Simulation summary

We ran r²SCAN on Zr substituting for Ru at the Σ3 (111)[11̄0] symmetric tilt grain boundary in RuAl with the CsCl structure (lowest-energy site, one solute atom per 0.62 nm²) and found that its nearest Al neighbor distance of the Zr solute is 2.74 Å, its nearest Ru neighbor distance of the Zr solute is 2.77 Å, its Bader charge of the Zr solute is 1.33 e, its Hirshfeld magnetic moment of the zirconium solute is 0.00 μB and its atomic volume of the Zr solute (Voronoi) is 15.1 Å³.